{"compound": "low-density a-InGaZnO4 (ρ = 5.24 g/cm³)", "system": "O atom (neighbours Ga at 1.81 Å (which has 4 O), Zn at 1.89 Å (3 O), In at 2.08 Å (5 O)), defect-free, quenched sample 4, 1 eV broadening, energy scale calibrated to ZnO's measured peak", "method": "LAK with a full core hole on r2SCAN geometries", "remark": "not checked against measurements; a learned potential made the glass", "X-ray absorption cross-section σ at O K-edge peak 1 of 3 [Mb]": 1.16, "O K-edge XANES peak height (absolute cross section, 2nd of 3 peaks) [Mb]": 1.05, "O K-edge absorption cross section at the 3rd of 3 peaks [Mb]": 0.90}